Simulation summary

r²SCAN gives PdCuZn2 (P4/mmm) a density of states at the Fermi level of 0.34 per eV per atom.

r²SCAN+U gives ScCrF5 (P21/c, #14) a TCW of 12 K.

r²SCAN gives Ti2Pd3In2 (R-3m, #166) a number of 5p electrons per indium atom in filled states of 2.3 and an In 5p-band center vs. EF (occupied states) of -3.28 eV.

r²SCAN predicts that Nb3W5 (Im-3m, #229) has a mean atoms-in-molecules (AIM) charge on Nb of 0.74 e and a mean atoms-in-molecules (AIM) charge on W of -0.44 e.

r²SCAN+rVV10 gives C10H8CaO11Zn (P2/c, #13) an electron effective mass at 15° from [10−1] of 1.3 m0 and an electron effective mass at 21° from [101] of 3.1 m0.

r²SCAN predicts that YAu2ZnAl (I-4m2, #119) has a formation energy from the elements of -0.67 eV per atom.

r²SCAN predicts that Ta2VRu5B2 (P4/mbm, #127) has a minimum Ru–B interatomic distance of 2.17 Å, a minimum V–Ru interatomic distance of 2.55 Å and a minimum Ta–B interatomic distance of 2.62 Å.

r²SCAN predicts that ScZr2 (P6/mmm, #191) has a formation energy from the elements of 0.00 eV per atom.

r²SCAN+U predicts that BaMnF4 (I41/amd, #141) has an average electron effective mass of 0.66 m0.

r²SCAN gives RhRuTaO6 (P42nm, #102) a minimum Ru–O interatomic distance of 1.96 Å, a minimum Ta–O interatomic distance of 1.96 Å and a minimum Rh–O interatomic distance of 1.99 Å.

r²SCAN predicts that Ba6IrPd2 (Pnnm, #58) has a magnetization M of 0.05 μB/atom.

r²SCAN predicts that Y8CuSe7 (Fm-3m, #225) has a volume per atom of 24.1 Å^3/atom.

r²SCAN gives Zr2GaGe3 (Amm2) a mean Zr Bader volume of 14.6 Å3, a mean Ga Bader volume of 17.6 Å3 and a mean Ge Bader volume of 20.6 Å3.

r²SCAN predicts that Pd6Au3Ga (P21/m, #11) has a total DOS at the Fermi energy calculated with SOC of 0.53 per eV per atom.

GW (G₀W₀@r²SCAN) predicts that Ba(N3)2 (P21/m) has a calculated smallest valence-to-conduction band separation at the same k-point of 6.90 eV, a quasiparticle weight at the valence band maximum of 0.80, a Z factor at the conduction band edge of 0.83, a calculated band-gap energy (incl. SOC) of 6.90 eV and a calculated smallest direct gap including spin–orbit coupling (SOC) of 6.90 eV.

r²SCAN predicts that MgGaSn2 (Cmmm, #65) has a mean Mg Bader volume of 7.5 Å3, a mean Ga Bader volume of 21.5 Å3 and a mean Sn Bader volume of 31.7 Å3.

r²SCAN predicts that α-RuP4 has an average electron effective mass of 0.76 m0.

r²SCAN+rVV10 predicts that CoS (P4/nmm) has a maximum local spin magnetic moment μ_spin within a sphere of 0.53 μ_B.

r²SCAN predicts that Sr2Ni2Au (Immm) has a CIE 1976 lightness of 76, an a* value of 1, a b* of 0.00 and a CIELAB chroma C* of 1.

r²SCAN predicts that BaCa4Au4 (P42/n, #86) has a mean atoms-in-molecules (AIM) charge on Ba of 1.24 e, a mean atoms-in-molecules (AIM) charge on Ca of 1.36 e and a mean atoms-in-molecules (AIM) charge on Au of -1.67 e.

r²SCAN predicts that BaTiS3 (Cmc21, #36) has a splitting of the top two valence bands of 0.35 eV.

r²SCAN predicts that CrMn2CuN (P-4m2, #115) has an unscreened plasma frequency of 2.98 eV, a square root of the mean-square Fermi velocity of 3.53 ×10⁵ m/s, a product of resistivity and mean free path of 20.3 ×10⁻¹⁶ Ω m², a minimum plasma frequency of 1.78 eV, a largest principal value of ωp of 3.43 eV and a resistivity–mean free path product along the best axis of 15.6 ×10⁻¹⁶ Ω m².

r²SCAN gives Ba3Sr7Ca2 (Cmmm, #65) a volume magnetization μ0M of 0.022 T and a spin polarization at the Fermi level of 15 %.

r²SCAN+rVV10 predicts that TlCuF2 (P21/m) has a splitting of the top two valence bands of 0.24 eV.

r²SCAN+rVV10 gives BaPdAs (I41md, #109) a number of 4p electrons per arsenic atom in filled states of 4.2 and an As 4p-band center vs. EF (occupied states) of -2.38 eV.

r²SCAN gives Na2BiSbO4 (C2, #5) a mh* (4° from c) of 0.56 m0, a hole effective mass at 4° from the a* axis of 2.4 m0 and a b-axis hole effective mass of 2.5 m0.

r²SCAN predicts that CoNi2IrAl4 (R-3m, #166) has an interband imaginary permittivity ε″ at 3 eV of 11 and an interband imaginary permittivity ε″ at 5 eV of 7.7.

r²SCAN + spin-orbit coupling gives MgGa2SnAs4 (I-42m) a valence-band ΔSO of 0.32 eV, a valence-band spin splitting of 0.00 meV, a spin splitting ΔCB of 0.00 meV and a conduction-band spin-splitting coefficient α of 0.06 eV Å.

r²SCAN gives KNaBeH4 (P63, #173) a volume per atom of 14.0 Å^3/atom.

r²SCAN+rVV10 predicts that BaAlBrCl4 (C2/m) has a main component Vzz of the EFG tensor at Ba of 7.26 ×10²¹ V/m², an asymmetry parameter η of the Ba EFG tensor of 0.76, a magnitude of CQ(Ba) of 41.4 MHz, a highest NQR transition frequency for Ba of 22.6 MHz, a main component Vzz of the EFG tensor at Al of 1.23 ×10²¹ V/m² and an asymmetry parameter η of the Al EFG tensor of 0.71.

r²SCAN predicts that AgZn4In (F-43m, #216) has a CIE 1976 lightness of 94, an a* value of 0.00, a b* of 1 and a CIELAB chroma C* of 1.

r²SCAN gives Zr2CoCuZn (P21/m) (remark: metallic, and in good metals electrons carry most of the heat) a B/G of 2.95, a longitudinal sound velocity of 4.73 km s⁻¹, a sound velocity vT (shear mode) of 2.29 km s⁻¹, an average sound velocity of 2.57 km s⁻¹, a Debye temperature (ΘD) of 302 K and an amorphous limit of the lattice thermal conductivity of 0.81 W/m-K.